{"compound": "MnCu₄In", "space_group": "F4̄3m", "system": "[110] axis strained by +3%, remaining dimensions unchanged", "method": "PET-OMat-S (machine-learned potential)", "remark": "without LO-TO splitting", "top optical phonon [cm-1]": 301}